Calculated properties

## monoclinic Pb3ZrNb2O9 (No. 6)
SevenNet-l3i5 (machine-learned potential) results
bulk modulus: 115 GPa

## rhombohedral ordered ZnSe0.4Te0.6 (No. 160)
PET-OMat-S (machine-learned potential) results
bulk modulus: 46 GPa

## hexagonal diamond Si (No. 194)
PW91 results
bulk modulus: 89 GPa
experiment: Si (Fd-3m): bulk modulus 99 GPa (experimental reference value)

## L12 Ni3Au
EAM (force field) results
bulk modulus: 146 GPa

## LaYGa2O6 (P4/mmm), on the lattice of LaYAl2O6
SevenNet-0 (machine-learned potential) results
bulk modulus: 266 GPa

## trigonal In4GaAlSb6 (No. 156)
PET-OMAD-S (machine-learned potential) results
bulk modulus: 44 GPa

## B2NP (P-6m2)
rev-vdW-DF2 results
bulk modulus: 93 GPa

## hexagonal CoCu (No. 194)
MEAM (force field) results
bulk modulus: 197 GPa

## cubic Fe4Co3Ni (No. 229)
PET-OMat-S (machine-learned potential) results
bulk modulus: 167 GPa

## orthorhombic TiTaSi2 (No. 47)
LDA results
bulk modulus: 171 GPa

## B2 ErZn (No. 221)
PBEsol results
remark: not the ground state
bulk modulus: 55 GPa

## trigonal Na3Cl2I (No. 164)
PBE results
bulk modulus: 21 GPa

## cubic ordered Ga0.25Al0.75N (No. 215)
PBE results
bulk modulus: 188 GPa

## cubic IrSn2 (No. 225)
r2SCAN results
bulk modulus: 131 GPa

## tetragonal Cu2CoMnO4 (No. 119)
PET-OMat-S (machine-learned potential) results
remark: doubtful: it relaxed to a cell whose proportions differ from the given one's by over 8%
bulk modulus: 123 GPa

## monoclinic In7As3Sb4 (No. 8)
PET-OMAD-S (machine-learned potential) results
bulk modulus: 45 GPa

## cubic Hf3MoC4 (No. 221)
MACE-MPA-0 (machine-learned potential) results
bulk modulus: 312 GPa

## Ag
r2SCAN results
bulk modulus: 105 GPa
experiment: bulk modulus 103.6 GPa (fcc, 298 K)

## rhombohedral ordered ScIn0.5Ga0.5S3 (No. 146)
SevenNet-0 (machine-learned potential) results
bulk modulus: 76 GPa

## orthorhombic ZrTaSi2 (No. 26)
PET-OMAD-S (machine-learned potential) results
bulk modulus: 163 GPa

## rocksalt InP
r2SCAN results
bulk modulus: 85 GPa
experiment: bulk modulus 130 GPa (NaCl, high-pressure phase, extrapolated to zero pressure, ADXD)

## monoclinic ordered PdNiGe0.5Si1.5 (No. 6)
PET-OMat-S (machine-learned potential) results
bulk modulus: 143 GPa

## stishovite (SiO2) (No. 136)
CHGNet 0.3.0 (machine-learned potential) results
bulk modulus: 209 GPa
experiment: bulk modulus 313 GPa (stishovite)

## hexagonal WSe3 (No. 191)
r2SCAN results
bulk modulus: 63 GPa